Task: estimate the r2SCAN+rVV10 result for NaMg2AlTe4 [P-42m].
Answer: V/N 33.4 Å^3/atom

Task: estimate the r2SCAN result for Mn2Si [I4/mmm].
Answer: compression modulus 119 GPa

Task: estimate the r2SCAN+U result for CsRb3V4F12 [P6_3/mmc].
Answer: theoretical electronic band gap 2.88 eV

Task: estimate the HSE06+D3 result for Zn9O8(OH)F [C2].
Answer: E_form -1.54 eV atom⁻¹

Task: estimate the r2SCAN+rVV10 result for MgTe2O5 [Pbcn].
Answer: compression modulus 69 GPa

Q: What does r2SCAN+rVV10 give for uranyl selenite (UO2(SeO3)) [P2_1/m]?
A: The volumetric mass density is 6.36 g/cm^3, the E_compound − E_competing phases is -28 meV per atom and the cohesive energy (E_coh) is 5.51 eV atom⁻¹.

Q: What does r2SCAN give for Pt2Be [P4/mmm]?
A: The V/N is 12.7 Å^3/atom.

Task: estimate the r2SCAN result for zinc-blende gallium(III) nitride [F-43m].
Answer: total magnetic moment per atom 0.00 Bohr magnetons per atom

Q: What does r2SCAN give for TbFeAl2 [Cmcm]?
A: The V/N is 18.5 Å^3/atom.

Task: estimate the r2SCAN+rVV10 result for KLaCo3Ge3 [P4/nmm].
Answer: E_form -0.31 eV atom⁻¹

Q: What does RPA, on RPBE's structures give for a PtTl(11-20) slab [P6_3/mmc] (sites: 2)?
A: The RPA adsorption energy of H is -0.64 eV, the RPA adsorption energy of CO is -1.25 eV and the adsorption energy difference (H minus CO) in the random phase approximation is 0.61 eV.

Task: estimate the r2SCAN result for WRu2Ir [Pmm2].
Answer: root mean square Fermi velocity 6.06 10⁵ m/s, ωp,a 7.31 eV, plasma frequency along the b axis 5.78 eV and plasma frequency ωp along c 5.57 eV

Q: What does HSE06 give for Hf2Ti9SbO24 [P2]?
A: The theoretical electronic band gap is 1.79 eV.

Q: What does r2SCAN give for RuW5N6 [I4/mmm]?
A: The E_form is -0.34 eV atom⁻¹.

Q: What does r2SCAN give for NaSiBO4 [I-4]?
A: The shear modulus G is 61 GPa and the E-modulus is 154 GPa.

Task: estimate the the study of a defect in HSE06 (with r2SCAN+rVV10's lattice and size correction) result for Mo-site Ta in Mo2SiS6 [Cmm2].
Answer: defect acceptor charge transition level (CTL) relative to EV from the HSE06 hybrid functional 0.45 eV and deepest defect level from the nearest band edge (HSE06) 0.45 eV